DFT results

Task: estimate the TPSS result for Cd2HgS2Te [Imm2, #44].
Answer: calculated band gap 0.2 eV

Task: estimate the HISS result for the (11-20) surface plane of Hf4AlC2Se [P-6m2, #187] (5.0 Å thick).
Answer: calculated band gap 0.0 eV

Q: What does DFT (PBEsol) give for the (010) surface plane of Nb8Ge [Fmmm, #69] (9.7 Å thick)?
A: The calculated band gap is 0.0 eV.

Q: What does hybrid DFT (HSE06) give for BaCoAuP [P4/nmm]?
A: The calculated band gap is 0.0 eV.